Simulation summary

| Compound | Space group | Method | V/N [Å³ per atom] |
|---|---|---|---|
| Hf2Ag3B3 | No. 63 | r²SCAN | 13.4 |